Calculated properties

free-standing Hf$_{0.5}$Zr$_{0.5}$O$_2$ slab (parent phase: monoclinic P21/c, orientation: (011), cation layers: 8), alternating Hf and Zr planes, 1 O per surface per 38 Å² cell replaced by 2 Cl each by r2SCAN+rVV10 (remark: not checked against measurements) => layer-resolved ECoN, cation layer 1 from the higher-E$_{vac}$ surface 5.7, layer-resolved ECoN, cation layer 2 from the higher-E$_{vac}$ surface 6.4, layer-resolved ECoN, cation layer 3 from the higher-E$_{vac}$ surface 6.8, layer-resolved ECoN, cation layer 4 from the higher-E$_{vac}$ surface 6.7, layer-resolved ECoN, cation layer 5 from the higher-E$_{vac}$ surface 6.7, layer-resolved ECoN, cation layer 6 from the higher-E$_{vac}$ surface 6.7
O vacancy with added H near the Al$_2$O$_3$/As-terminated GaAs(001) interface, 1.8 Å deep in a-Al$_2$O$_3$ from interface 1 (top As-terminated (001) surface of GaAs) by HISS (remark: one site in one model; its depth differs with its charge; not checked against measurements) => binding energy of H relative to a free H atom (positive if bound), charge state 0 before and after binding 1.49 eV
gas-phase oxidative addition Ru(Me-amd)2(CO) + SiH2Cl2 → Ru(Me-amd)2(SiH2Cl)Cl(CO), Me-amd: N,N'-dimethylacetamidinate by ωB97X-D3(BJ) => Δ‡S at 298 K and 1 bar (singlet PES, referenced to separated reactants) -214.2 J/(mol K), vibrational zero-point component of Δ‡H on the singlet PES referenced to the separated reactants 10.2 kJ mol⁻¹
Ge (germanium), substitutional phosphorus dopant paired with a substitutional antimony dopant, at the measured lattice, charge 0, atom: P with 3 Ge at 2.34 to 2.35 Å, part of the defect by HSE06 ΔSCF on r2SCAN geometries (remark: such values missed their lab check, which had only other elements; one k-point can split like atoms by about 0.3 eV) => P 2p core-level shift with respect to P_Ge in the +1 charge state -1.45 eV
amorphous In-Zn oxide (In:Zn = 1:3), O atom (bonded to 4 Zn; 3.54 Å from the defect) at an O vacancy with one H 2.5 Å away (charge -1; as H on metal; the missing O was bonded to 1 In and 3 Zn; the metals nearest to the vacant site are Zn at 1.5 Å, Zn at 1.7 Å, In at 2.1 Å, Zn at 2.1 Å and Zn at 3.1 Å) by DFT-r2SCAN (remark: not checked against measurements; a learned potential made the glass; it may ionize in a larger cell; metals trap two of the electrons, and in HSE06 such forms are almost never as stable as charge +1; without the cell's charged background, about 0.2 eV higher per unit of positive charge; with the core hole its sign may differ) => initial-state ΔBE(O 1s) vs. the O mean in the defect-free film -0.13 eV, ΔE$_B$(O 1s, initial state) with respect to the same site in the defect-free cell -0.16 eV
corundum (aluminium oxide), gallium substitutional on aluminum paired with an oxygen-site vacancy, ground-state configuration in each charge state by DD-r2SCAN (remark: not checked against measurements) => minimum principal component of the elastic dipole tensor for q = 0 (positive = expansive) -2.4 eV, second-largest principal component of the elastic dipole tensor for charge state 0 (positive if the defect expands the lattice) 2.2 eV, elastic dipole tensor, max. principal value (q = 0, > 0 for expansion) 5.6 eV
adsorbed CH$_3$CH$_2$OH → adsorbed CH$_3$CH$_2$O + adsorbed H on Ru(0001) bearing 1.9 adsorbed chd per nm², 1.59 nm² cell, chd: 1,3-cyclohexadiene by harmonic transition-state theory on RPBE//rev-vdW-DF2 => log10 of the reverse rate constant in s⁻¹ at 300 °C, per site at unit coverages 2.9
amorphous oxide of Ga and Zn in the atomic ratio 5:1, Ga atom (bonded to 4 O at 1.82 to 1.88 Å) (the higher in coupling of 2 such), undefected host, quenched structure no. 3 by LAK on r2SCAN geometries (remark: such values missed their lab check; a learned potential made the glass) => gallium-71 quadrupolar coupling C_Q 16.8 MHz
amorphous In-Ga-Zn oxide (In:Ga:Zn = 2:3:1), In atom (bonded to 6 O; 3.41 Å from the defect) at interstitial H (charge +1; as a hydroxyl; nearest metals Ga at 2.4 Å, Ga at 2.5 Å, Ga at 2.9 Å, Ga at 2.9 Å and In at 3.4 Å) by DFT-r2SCAN (remark: such values missed their lab check, which had only other elements; a learned potential made the glass) => C_Q(¹¹⁵In) 152 MHz, η (EFG) 0.16
initially bare Si0.5Ge0.5(100), with buckled dimers (p(2×2)), after adsorbing 6.5 Cl per nm², removal of one surface atom as GeCl4(g), 1.23 nm² cell by r2SCAN+rVV10 (remark: not checked against measurements; an upper bound; one random arrangement of the alloy) => lowest-energy removal cost among the sites examined, any ligands taken off the surface 7.02 eV
atomic Al adsorbed on Al-terminated RuAl(100) precovered with 14.9 Al per nm², 1.61 nm² cell by optB88-vdW//rev-vdW-DF2 (remark: the same calculation in rev-vdW-DF2 missed its lab check on clean surfaces; the layer is metastable) => E$_f$ vs. bulk Al -0.05 eV
the reaction 1/2 [Cu(Me-amd)]2(g) + Al(CH3)3(g) → Cu(s) + Al(Me-amd)(CH3)2(g) + CH3(g), Me-amd: N,N'-dimethylacetamidinate by RPBE//rev-vdW-DF2 (remark: this method missed its lab check, putting depositions too far uphill) => ZPE-uncorrected reaction energy (electronic energies only) -0.11 eV, Δ$_r$G at 200 °C, p$_i$ = 1 bar for every gas -0.56 eV, Δ$_r$G at 300 °C, p$_i$ = 1 bar for every gas -0.63 eV, Δ$_r$G at 400 °C, p$_i$ = 1 bar for every gas -0.71 eV